DFT results

zinc-blende GaP [F-43m], As on Ga's site by DD-RSH-CAM → distance from the As atom to its nearest neighbour, P (charge +2) 2.35 Å, displacement of the As atom from the lattice site (charge +2) 0.02 Å, distance from the As atom to its nearest neighbour, P (charge +1) 2.38 Å, displacement of the As atom from the lattice site (charge +1) 0.06 Å, distance from the As atom to its nearest neighbour, P (charge 0) 2.41 Å, displacement of the As atom from the lattice site (charge 0) 0.20 Å